First-principles data

Formula  Space group  System  Method  Remark  Nearest-neighbour Re–S distance, charge state -1 [angstrom]  Displacement of Re from the lattice site in charge state -1 [angstrom]  Nearest-neighbour Re–S distance, charge state -2 [angstrom]  Displacement of Re from the lattice site in charge state -2 [angstrom]  Nearest-neighbour Re–S distance, charge state -3 [angstrom]  Displacement of Re from the lattice site in charge state -3 [angstrom]
stibnite Sb2S3  #62  Re substituting for Sb, Wyckoff 4c, CN = 6 (S), d_avg = 2.84 Å  DD-RSH-CAM  this charge state isn't settled  2.36  0.11  2.36  0.12  2.34  0.11